Calculated properties

compound; space group; case; method; remark; result
monoclinic HfO2; P21/c; Hg on Hf's site, charge -1, spin 1/2, about C1 symmetry, nucleus: O with 3 Hf at 2.13 to 2.20 Å and 1 Hg at 2.36 Å, 2.66 Å from the atom with the most spin; r²SCAN on HSE06 geometries; -; "¹⁷O quadrupolar coupling constant CQ -2.05 MHz; site spin magnetisation (Voronoi-cell integration) 0.089 electrons"
In-Ga-Zn oxide (amorphous, 1:4:1 metal atomic ratio); -; "O atom (bonded to 1 In, 1 Ga and 1 Zn; 3.22 Å from the defect) at an O vacancy holding one H (charge +1; as H on metal; the missing O was bonded to 1 In, 1 Ga and 1 Zn; nearest metals Ga at 1.9 Å, In at 2.1 Å, Zn at 2.2 Å, Ga at 3.5 Å and Zn at 3.6 Å)"; r2SCAN; "not checked against measurements; a learned potential made the glass; without the cell's charged background, about 0.2 eV higher per unit of positive charge; with the core hole its sign may differ"; "initial-state chemical shift of the O 1s binding energy from its mean in the defect-free film -0.28 eV; ΔEB(O 1s, initial state) with respect to the same site in the defect-free cell 0.22 eV"